First-principles data

| Compound | Space group | Theory | Density of states N(E) averaged over approximately E_F ± 0.4 eV [states/eV per atom] |
|---|---|---|---|
| Nb2WMoS8 | Pmm2, No. 25 | r2SCAN+rVV10 | 0.354 |